- Zr₃Hf₃N₈ (Imm2, No. 44): PET-MAD-S 1.6 (machine-learned potential) (remark: without LO-TO splitting) highest optical phonon frequency at Γ 804 cm⁻¹
- Hf₅N₅O₂ (C2/m, No. 12), +1.6% biaxial strain parallel to (001): GGA-PBE near-Fermi-level density of states (DOS, window half-width ≈ 0.4 eV) 0.117 states/eV per atom, strain energy per atom 9.489 meV/atom, mean in-plane stress (negative in compression) 8.107 GPa
- hafnium(IV) sulfide (HfS₂) (Fd-3m, No. 227): r²SCAN Hill-averaged shear modulus G_H 33.30 GPa, modulus of elasticity (Hill average) 81.57 GPa, elastic stiffness c11 81.41 GPa, elastic stiffness c12 33.41 GPa, elastic stiffness c44 41.47 GPa
- ZrCo₆Ge₄Si₂ (P-6m2, No. 187): vdW-DF-cx near-Fermi-level density of states (DOS, window half-width ≈ 0.4 eV) 0.730 states/eV per atom